First-principles data

When tetragonal Co₄Rh (space group I4/m, no. 87) is calculated with r²SCAN, the density of states within about 0.2 eV of the Fermi level is 0.793 states/eV per atom, the spin polarisation near the Fermi level is -64.57 % and the largest spin moment on one atom is 1.977 μB.

We ran HSE on trigonal Mg₃Cd₂ZnS₆ (space group P3m1, no. 156) and found that its volume is 23.2 Å³/atom.

We ran r2SCAN+SOC on orthorhombic Sr₃C (space group Cmme, no. 67) and found that its density of states within about 0.2 eV of the Fermi level is 1.023 states/eV per atom.

We ran GGA-PBEsol on monoclinic V₅Pd (space group C2/m, no. 12) and found that its lowest optical phonon at the zone centre (negative if imaginary) is 150.8 cm⁻¹.